* substitutional defect Pt_S in an unsupported 1T-SnS2 sheet one monolayer thick: hybrid DFT (HSE06) (remark: a hybrid suits the metal reservoir poorly; not checked against measurements) formation energy in charge state 0, referenced to the fcc Pt and α-S elemental phases 1.56 eV
* surface step CH3OH* → CH3* + OH* on aluminum/copper-terminated η2-CuAl(001), cell axes b < c < a: RPBE//rev-vdW-DF2 activation energy (E_a) relative to the adsorbed reactant state 1.20 eV, transition-state energy relative to the gas-phase reactant 0.75 eV
* otherwise clean Si0.5Ge0.5(001)-(2×1) strained to the Si lattice constant (−2.0%), reaction SiH2Cl* → SiH2* + Cl* (decomposition of an adsorbed fragment; the group's Cl moves to a surface Si atom that is three or more bonds from its site, and its Si atom bonds to a surface Si atom that is two bonds from its site) at the two atoms of one dimer (Si-SiH2Cl and Si-Cl), periodic surface cell, 2.36 nm²: HSE06-D3(BJ)//r2SCAN+rVV10 (remark: r2SCAN+rVV10 missed its lab check on barriers; a state with two lone dangling bonds may have a lower, spin-polarized form; one random arrangement of the alloy; the reference surface relaxed to a lower form) E_act 0.60 eV, reverse reaction barrier 1.05 eV
* hydroxylated monoclinic HfO2(-111), with 2.3 terminal OH and 2.3 bridging OH per nm², band of the Hf-O stretch of OH bonded to Hf (mixed with the motion of the slab's own bonds; one mode per cell) at the reacting site before the step O-H* + Ru(EtCp)(dmpd) → O-Ru(EtCp)* + Hdmpd (dmpd = 2,4-dimethylpentadienyl), 1.3 nm² cell: r2SCAN+rVV10 average length of the stretching bonds 2.037 Å, bond-projected interatomic force constant in Cartesian coordinates 12.6 eV/Å²
* t-phase HfO2 (space group P42/nmc) with 6.25 cation% La and 6.25 cation% V, no applied stress, one SQS realization with cell contents Hf28La2V2O64: DFT (LDA) (remark: not checked against measurements; the tetragonal cell is distorted, and is tetragonal only on average) minimum pseudocubic lattice parameter 5.040 Å, pseudocubic lattice parameter b_pc, with a_pc ≤ b_pc ≤ c_pc 5.070 Å, largest pseudocubic lattice parameter 5.125 Å
* clean RuAl(110) surface, ordered monolayer of the carboxylic acid C5H10O2 (R-COOH → RCOO* + ½ H2, R = butyl), 3.19 molecules/nm², 2 per cell: rev-vdW-DF2 (remark: not checked against measurements; r2SCAN+rVV10's magnetism here may be an artefact) reaction energy per molecule relative to the uncoated surface and gas-phase molecules (negative = favorable) -1.65 eV, energy change per unit area on reaction of the gas with the uncoated surface (negative if energy is released) -5.3 eV/nm², Φ_bare 4.95 eV
* single La interstitial in densified amorphous SiO2, q = +2, midgap Fermi level, mean over the most stable site in each supercell: r2SCAN+rVV10 on r2SCAN geometries (remark: not checked against measurements; the glass is a bond-switching model) dissolution energy relative to bulk La -1.19 eV, solution energy relative to an isolated La atom -5.41 eV
* CoSi (P2_13), random substitution of silicon by boron, 6% of Si sites or 3.1 defects per 100 total sites, initial magnetic moments parallel: LDA on PBEsol geometries average local moment magnitude 0.00 μ_B, maximum absolute atomic magnetic moment 0.03 μ_B
* sodium- and indium-codoped wurtzite ZnO, with 25% and 25% of cation sites occupied, respectively, zero stress, single Zn24Na12In12O48 SQS, homogeneous polarization switching via the nonpolar h-BN-like phase: r2SCAN+rVV10 (remark: this method missed its lab check; real films switch at far lower fields) E_c,int from the path's maximum slope, forward direction 3.0 MV/cm, backward intrinsic coercive field (maximum-slope estimate from the switching path) 4.9 MV/cm
* bare (110)-oriented niobium surface, ordered monolayer of the thiol C4H10S (R-SH → RS* + ½ H2, R = butyl), 5.21 molecules/nm², 2 per cell: rev-vdW-DF2 (remark: this kind of calculation missed its lab check; such tilts were far too large) average tilt of the tails away from the perpendicular to the surface 34.5 deg
* Ir(111) with no preadsorbed species, band of the symmetric C-H stretch of CH2 bonded to C and Ir (mixed with the antisymmetric C-H stretch of CH3 bonded to C; one mode per cell) at the reacting site before the step Et* + H* → C2H6 (earlier: C2H6 dissociates at a bond to H), supercell cross-section 1.0 nm²: rev-vdW-DF2 average length of the stretching bonds 1.102 Å
* Co substituting for Al at the Σ5 (310)[001] symmetric tilt grain boundary in θ-CuAl2, GB solute coverage = 2.2 atoms nm⁻²: LAK + Landauer transport (remark: the same calculation in r2SCAN missed its lab check on pure metals' clean boundaries; may include another fault beside the boundary; may not be converged) added area-specific resistance vs. the undoped boundary 0.232 fΩ m², area-specific resistance 0.756 fΩ m², mean reflection coefficient for electrons 40.7 %, Landauer G/A 0.5384 ×10¹⁵ S/m²
* hydroxyl-terminated wurtzite ZnO(0001) with bridging OH at a surface density of 5.6 nm⁻², surface O atom (bonded to H and Zn, and to Zn of the adsorbate; donating an H bond to O; 0.7 Å above the adsorbate-free surface's top heavy atom) beside the adsorbed product of the step O-ZnMe* + H2O → O-Zn(OH)* + CH4 (earlier: ZnMe2 binds at O-H and loses Me as CH4), surface concentration Γ = 0.92 nm⁻²: r2SCAN+rVV10 (remark: the slab has an unscreened polarization field; the product may have lower forms) bonded O–H distance 0.97 Å, bonded O–Zn distance 2.02 Å, substrate–adsorbate bond distance d(O–Zn) 1.92 Å, length of the hydrogen bond donated to oxygen, measured between H and the acceptor 2.13 Å
* amorphous In-Zn oxide (In:Zn = 2:1), O atom (bonded to 3 In and 1 Zn; 3.25 Å from the defect) at an O vacancy (charge 0; the missing O was bonded to 4 In; nearest metals In at 1.7 Å, In at 2.4 Å, In at 2.5 Å, In at 2.8 Å and Zn at 3.7 Å): DFT (r2SCAN) (remark: not checked against measurements; a learned potential made the glass; includes a lasting rearrangement of the glass; with the core hole its sign may differ) initial-state oxygen 1s core-electron binding energy minus its mean value in the film without defects -0.15 eV, initial-state ΔBE(O 1s) vs. the same atom without the defect 0.08 eV
* a free-standing (0001) film of 7 cation layers cut from wurtzite (P63mc) ZnO, 2×2 cell, with 2 × (OH⁻ added on the positive face and H⁺ added on the negative face), doped with 1 Mg for Zn per 36 Å² cell, dopants in the middle layers: r2SCAN+rVV10 (remark: not checked against measurements; sensitive to the arrangement of H; the k-mesh can miss a band edge) ionisation energy of the positively polarised face 4.26 eV, ionisation energy at the polarisation's negative face 4.65 eV, P+ surface electron affinity 2.98 eV, electron affinity χ of the negatively poled surface 3.38 eV, calculated electronic band gap (counting any surface states) 1.27 eV
* HfZrO4 (Pc), point defect Si_Hf, total spin moment of 1 μB in the -1 charge state and 0 μB in the -2 charge state: DFT (r2SCAN) ΔQ (-1/-2) 2.33 amu^½ Å, maximum ionic displacement between the -1 and -2 charge states 0.19 Å
* amorphous In-Zn-O with In:Zn = 1:2, O atom (bonded to 1 In and 3 Zn; 3.37 Å from the defect) at an O vacancy holding two H (charge +2; as one H on metal and a hydroxyl; the missing O was bonded to 2 In and 2 Zn; nearest metals In at 2.1 Å, Zn at 2.1 Å, Zn at 2.4 Å, In at 2.8 Å and Zn at 3.0 Å): HSE06 on r2SCAN geometries (remark: such values missed their lab check; a learned potential made the glass) ¹⁷O NMR quadrupolar coupling parameter C_Q 3.55 MHz
* amorphous indium gallium zinc oxide with an atomic ratio of In:Ga:Zn = 2:1:3, O atom (bonded to 2 In and 2 Zn at 1.94 to 2.59 Å), no defects, quench #5: HSE06 on r2SCAN geometries (remark: such values missed their lab check; a learned potential made the glass) ¹⁷O NMR quadrupolar coupling parameter C_Q -1.97 MHz
* cubic Y2O3, Al_Y-Al_Y pair, charge -1, spin 1/2, on the Y site with 6 O at a mean 2.28 Å and the Y site with 6 O at a mean 2.28 Å, about C1 symmetry, nucleus: Al with 4 O at 1.82 to 1.86 Å, part of the defect, 3.26 Å from the atom with the most spin: PBEsol on HSE06 geometries (remark: the isotropic part lacks core polarization) isotropic hyperfine parameter a for ²⁷Al 44.2 MHz, ²⁷Al dipolar hyperfine coupling b (A_∥ = a_iso + 2b) 0.59 MHz
* H* on Ru(0001) with 9.8 pre-adsorbed H* per nm², cell cross-section 1.02 nm^2: rev-vdW-DF2 shortest H–Ru bond length between adsorbate and surface 1.87 Å
* monoclinic ZrO2 (P21/c), Ni on Zr's site, charge -2, spin 1, about C1 symmetry, nucleus: O with 2 Zr at 2.00 to 2.03 Å and 1 Ni at 2.04 Å, 2.04 Å from the atom with the most spin: PBEsol on HSE06 geometries ¹⁷O isotropic hyperfine coupling constant -20.4 MHz, anisotropic ¹⁷O hyperfine coupling constant b (A∥ = a + 2b) -7.79 MHz, quadrupolar coupling constant χ of oxygen-17 -1.56 MHz, atomic spin population (Voronoi partitioning) 0.089 electrons
* 4H-SiC (P63mc), interstitial As, 4H polytype, neutral, 1 unpaired electron, averaged over directions: HSE06 (partly with r2SCAN force constants) + T-matrix and Boltzmann transport (remark: the same calculation in r2SCAN missed its lab check; leaves out scattering by the defect's spin or reorientation; from a small supercell, whose images affect the defect strongly) phonon thermal conductivity at room temperature and a defect density of 1 × 10¹⁷ cm⁻³ 466 W/(m·K), phonon heat conductivity for 1 × 10¹⁸ defects per cubic centimetre at room temperature 431 W/(m·K), lattice thermal conductivity κ_l (300 K, 1e19 defects/cm³) 305 W/(m·K), lattice thermal conductivity at room temperature for a defect concentration of 1 × 10²⁰ cm⁻³ 145 W/(m·K)
* one Na adatom on O/TiN(111) (θ_O = 1 ML, O on the sites of the next N layer): RPBE (remark: the same calculation in r2SCAN+rVV10 missed its lab check on barriers; an idealized termination) activation energy for adatom hopping along the easiest direction 0.121 eV
* amorphous In-Ga-O with In:Ga = 1:1, O atom (bonded to 1 In and 2 Ga; 3.61 Å from the defect) at interstitial H (charge +1; as a hydroxyl; nearest metals Ga at 2.4 Å, Ga at 2.5 Å, Ga at 2.5 Å, Ga at 2.6 Å and In at 3.2 Å): LAK on r2SCAN geometries (remark: such values missed their lab check; a learned potential made the glass; the sign means little, as η is near 1) ¹⁷O NMR quadrupolar coupling parameter C_Q 4.81 MHz